Computed values

According to r²SCAN, Pt2FeAl in I4/mmm, no. 139 has a weight gain in the first step of sulfur uptake of 4.2 %.
At the r²SCAN level, NiPdP in P-62m, no. 189 shows a weight gain in the first step of sulfur uptake of 4.1 %.
According to r²SCAN, Co2GeSi in P21, no. 4 has a weight gain in the first step of sulfur uptake of 19.6 %.